Simulation summary

- thermal ALD of Rh on Rh(111) from Rh(CH2CHCH2)(CO)2, then O2, then CH3OH, doses: 10 Pa for 2 s then 100 Pa for 10 s then 100 Pa for 10 s, with 5 s purges: a mean-field microkinetic model on optB88-vdW//rev-vdW-DF2 (worse than guessing on published processes) (remark: this model missed its lab check; the model has no sink for the precursor's carbon, so any that stays limits growth; no growth of Rh, with solid C favoured; that may be false, as this functional puts deposition too far uphill) net Rh deposition per ALD cycle at 100 °C 0.00 atoms/nm²